First-principles data

crystal, symmetry, system, theory, remark, total energy with respect to the P1 configuration with 71% unlike-atom pairs [meV per atom]
AlGaSSeTe, P1, "P1 ordered phase, 43% dissimilar pairs", AM05, doubtful: it includes the strain energy of another functional's geometry, 4.351